Calculated properties

Crystal  Space group  Case  Method  Remark  Result
Y2ScAlO6  P-6m2  (11-20) surface, 3.5 Å film  DFT-PBEsol  -  surface energy 1.04 J/m2
In3PAsSb  Cm  (010) surface, 8.9 Å film  SCAN  doubtful: it includes the strain energy of another functional's geometry  surface energy 0.52 J/m2
cubic NiAsSe  P2$_1$3  neutral Ni-on-As antisite defect (Ni$_{\mathrm{As}}$), 24-atom supercell, elemental reference states  DFT-r2SCAN  doubtful: it includes the strain energy of another functional's geometry  formation energy 1.64 eV
wurtzite ZnS  P63mc  (11-20) surface, 3.8 Å film  PBEsol+D3(BJ)  doubtful: it includes the strain energy of another functional's geometry  surface energy 0.65 J/m2
trigonal ordered Cd$_{0.5}$Hg$_{0.5}$S$_{0.5}$Te$_{0.5}$  P3m1  (11$\bar{2}$0) face, 8.7 Å thick film  PW91  -  electron affinity 4.13 eV
Fe2SeTe  P4mm  sheet, 1 layer  DFT (LDA)  -  net magnetic moment 1.06 μB/atom
β-magnesium chloride  P$\bar{3}$m1  neutral Cl vacancy defect (Vac$_{\mathrm{Cl}}$), 72-atom simulation cell, +1% equibiaxial strain parallel to (0001)  DFT (LDA)  doubtful: a missing or small moment may come from starting with too little spin, or none  net spin moment of the cell 0.000 μB; largest spin moment on one atom 0.000 μB
hexagonal ordered Ta$_{0.5}$Nb$_{0.5}$C  P$\bar{6}$m2  (11$\bar{2}$0) face, 4.5 Å thick film  DFT (LDA)  -  work function 4.19 eV
Ga5AlN5P  P3m1  O substituting for N (site 1 of 5), 20% O  PBEsol+D3(BJ)  -  density of states within about 0.4 eV of the Fermi level 0.141 states/eV per atom
fcc zirconium  -  (001) face, 11.2 Å thick film  DFT-r2SCAN  -  density of states within about 0.2 eV of the Fermi level 1.738 states/eV per atom
tetragonal ordered Al$_{0.5}$In$_{0.5}$Sb  P$\bar{4}$m2  -  PET-OMAD-S+D3(BJ) (machine-learned potential)  -  energy of mixing from AlSb and InSb in the F-43m structure 6.562 meV/atom
Pb2TeS  P4/mmm  -  WC  -  volume 29.9 Å³/atom